Computed values

## rhombohedral CsInS2 in R-3m
r2SCAN results
formation energy: -1.10 eV per atom

## tetragonal MoAgNi2 in I4/mmm
PET-OMat-S (machine-learned potential) results
formation energy: 0.27 eV per atom

## SnSe in Cmc21
LDA results
remark: doubtful: it includes the strain energy of another functional's geometry
formation energy: -0.41 eV per atom
experiment: SnSe (Pnma): formation enthalpy = -94.1 kJ/mol, or -0.488 eV/atom (298 K)

## orthorhombic HfNb3C4 in Cmmm
HSE06 results
formation energy: -0.79 eV per atom